Calculated properties

r2SCAN gives SrRh2Si2 (I4/mmm) a D_calc of 6.46 g cm⁻³, an atomisation energy per atom of 5.39 eV per atom and a N(EF) of 0.26 per eV per atom.
r2SCAN predicts that Mo6SmSe8 (R-3, rhombohedral) has a D_calc of 7.22 g cm⁻³, an energy above the convex hull of competing phases of 0 meV/atom and a N(EF) of 0.53 per eV per atom.
HSEsol gives PdKCsAs2 (Cmcm, orthorhombic) a magnetization M of 0.00 μB/atom.
r²SCAN+rVV10 predicts that CuU3Sb5 (P63/mcm, hexagonal) has an enthalpy of formation of -0.44 eV per atom.
PBE predicts that ZnHf3N (Pm-3m, cubic) has a D_calc of 12.03 g cm⁻³, an atomisation energy per atom of 5.84 eV per atom and a N(EF) of 0.51 per eV per atom.
G0W0@r²SCAN, before the exciton predicts that BeGa2S4 (I-4) has a computed fundamental gap from G0W0 without electron–hole interaction of 4.44 eV.
a learned potential gives Cr2Cu2O7Cl2 (C2/m, monoclinic) a relative energy ΔE of the most stable other search candidate vs. this crystal (both optimised with a machine-learned potential alone) of -18 meV/atom.
G0W0 with spin-orbit coupling predicts that SrSO4·2H2O (C2/c, monoclinic) has a computed bandgap energy of 9.43 eV.
HSE06 predicts that SnCd2Se4 (I-4, tetragonal) has a computed lowest direct bandgap of 1.66 eV.
PBE predicts that Bi5TiLa3 (P63/mcm, hexagonal) has a computed bandgap energy of 0.00 eV.
HSE06 predicts that ordered MgTe0.25Se0.75 (P-6m2, hexagonal) has a computed bandgap energy of 1.56 eV.
r2SCAN gives Fe2CuNaO4 (Pc, monoclinic) a magnetization M of 0.00 μB/atom.